one adsorbed Zr atom on the bare (10-10) surface of GaN was studied in r²SCAN+rVV10 (remark: the adatom is metastable, as it's lower once it enters or rearranges the surface), where its distance to the nearest N atom (at its lowest site) equals 2.00 Å, its height above the clean surface's outermost atom (at its lowest site) equals 1.37 Å, its Bader charge (at its lowest site) equals 1.82 e and its magnitude of its Hirshfeld spin moment (at its lowest site) equals 0.00 μB.